Calculated properties

crystal & symmetry & case & theory & remark & result \\
\hline
amorphous In-Ga-Zn oxide (In:Ga:Zn = 4:2:3) & - & O atom (bonded to 3 In; 2.45 Å from the defect) at an O vacancy holding two H (charge 0; as two H on metals; the missing O was bonded to 2 In and 2 Ga; nearest metals Ga at 1.7 Å, Ga at 2.2 Å, In at 2.4 Å, In at 2.4 Å and Zn at 3.6 Å) & r2SCAN meta-GGA & such values missed their lab check; a learned potential made the glass & C_Q (e²qQ/h) of ¹⁷O 5.86 MHz; quadrupole asymmetry parameter η 0.16 \\
Hf on W's site in free-standing monolayer 2H-WSe2 & - & - & HSE06 hybrid DFT & such sites, shapes and spins missed their lab check & Bader partial charge on the Hf atom, cell charge -1 1.86 e; net magnetic moment from spin at q = -2 0.0 Bohr magnetons; nearest-neighbor Hf–Se distance in charge state -2 2.61 angstrom; Bader partial charge on the Hf atom, cell charge -2 1.84 e \\
gas-phase dissociative ionization e⁻ + AuMe(PF3) → AuMe⁺ + PF3 + 2 e⁻ & - & - & ωB97M-V//ωB97X-D3(BJ) & not checked against measurements & reaction threshold energy from thermochemistry at 0 K 10.63 eV \\
MoF4 adsorbed on Si-terminated Mo3Si(110) & - & - & rev-vdW-DF2 & this method missed its lab check on binding energies; a bond is so stretched that an adsorbate may be little more than its pieces & free energy of adsorption with harmonic vibrational contributions at 200 °C and 10 Pa -1.90 eV; free energy of adsorption with harmonic vibrational contributions at 300 °C and 10 Pa -1.59 eV; free energy of adsorption with harmonic vibrational contributions at 400 °C and 10 Pa -1.29 eV \\
In-doped layered hexagonal ZnO with charge-compensating cation vacancies (In on 4.17%, vacancies on 2.08% of cation sites), layers held flat & - & σ = 0, single SQS configuration, Zn45In2O48 & DFT-LDA & not checked against measurements & relative energy with respect to the wurtzite phase 98.5 meV per formula unit \\
Si(100)-(2×1), with one NH2 and one H on each dimer, and every NH2 on the same side of the row & - & C atom (in C3H9Si; bonded to 3 H and Si; one of 3 alike) of the adsorbed product of the step N-H* + SiMe3(NMe2) → N-SiMe3* + HNMe2, coverage 0.85 per nm² & PBEsol ΔSCF on r2SCAN+rVV10 geometries & not checked against measurements; the product may have lower forms & XPS chemical shift of C 1s with respect to C bonded to 3 H and one Si in gaseous (dimethylamino)trimethylsilane -0.98 eV \\
rock-salt TiN & Fm-3m & Pt on Ti's site next to a vacancy of Ti, in the lowest form on its migration path & RPBE & not checked against measurements & P_min, lowest principal value of the elastic dipole tensor P_ij (P > 0 for expansion) 7.7 eV; intermediate principal elastic dipole component (sign convention: positive = expansive) 9.7 eV; maximum eigenvalue of the elastic dipole tensor P_ij (positive = expansive) 12.1 eV \\
gas-phase dissociative electron attachment e⁻ + Nb(NtBu)(NEt2)3 → Nb(NEt2)3⁻ + NtBu & - & - & PBE0-D3(BJ)//ωB97X-D3(BJ) & not checked against measurements; the double hybrid and the other functionals disagree & reaction threshold energy from thermochemistry at 0 K 5.18 eV \\
gas-phase dissociative ionization e⁻ + SiH3(NHMe) → SiH2(NHMe) + H⁺ + 2 e⁻ & - & - & r2SCAN-D4//ωB97X-D3(BJ) & not checked against measurements & reaction threshold energy from thermochemistry at 0 K 17.21 eV \\
CuCl + SiHCl3 → Cu(SiCl3) + HCl (silylation, gas phase) & - & - & ωB97X-D3(BJ) & - & change in entropy from reactants to products at 298 K and 1 bar -4.0 J/(mol K); vibrational zero-point term in Δ_rH -6.1 kJ/mol \\
Ti replacing Si at the coincidence-lattice interface between Si-terminated CoSi2(111) and Ta-terminated TaN(0001) in the WC structure & - & solute replacing Si, d = 2.4 Å from the interface plane, solute density 1/0.86 nm⁻², coincidence cell 7:12, twist 10.9°, ε(TaN) = -2.2%, -2.2% & r2SCAN meta-GGA & not checked against measurements; an idealized interface, with no sites tried inside the TaN & segregation energy relative to a substitutional site in bulk CoSi2 (negative = favorable segregation) -0.58 eV \\
surface reaction AlH2I_ads → AlH2_ads + I_ads on RhAl(110), Al/Rh termination & - & - & r2SCAN+rVV10//rev-vdW-DF2 & the same calculation in rev-vdW-DF2 missed its lab check; a bond is so stretched that an adsorbate may be little more than its pieces; the barrier may be far too high, as the path may not begin at the reactant's lowest pose; the saddle is mainly another motion than the bond's breaking & activation energy (E_a) relative to the adsorbed reactant state 0.76 eV \\
cleavage of surface-bound SiH into hydrogen and silicon adatoms on the Si-terminated (111) face of TiSi2 in the C54 structure & - & - & RPBE//rev-vdW-DF2 & - & activation energy (E_a) relative to the adsorbed reactant state 0.37 eV \\
vacancy-compensated La-doped ZrO2 (monoclinic, P21/c) with 18.8% La on cation sites and 4.69% vacancies on O sites & - & σ = 0, single SQS configuration, Zr26La6O61 & r2SCAN+rVV10 & not checked against measurements & average high-frequency dielectric constant ε_∞ 4.72 \\
clean (10-10)-oriented GaN surface & - & Cl atom (in Cl3Hf; bonded to Hf, and to Ga of the surface; one of 2 alike) of the adsorbed product of the step HfCl4 → HfCl3* + Cl*, adsorbed at an areal density of 1.01/nm² & r2SCAN ΔSCF on r2SCAN+rVV10 geometries & its lab check passed, but had no case like this; the product may have lower forms & Cl 2p3/2 binding energy (referenced to the vacuum level of the adsorbate-free surface, calibrated to one measured line) 204.32 eV \\
amorphous WO3 with an OH density of 4.1 nm⁻², as a model of native W oxide & - & reaction O-H* + HfI4 → O-HfI3* + HI, cell footprint 1.46 nm² & rev-vdW-DF2//r2SCAN+rVV10 & not checked against measurements; one patch of a glass that a learned potential made & energy change of reaction from isolated reactants to adsorbed products -1.02 eV; net reaction energy with reactants and products at infinite separation -0.69 eV; desorption energy of the gaseous by-product 0.33 eV \\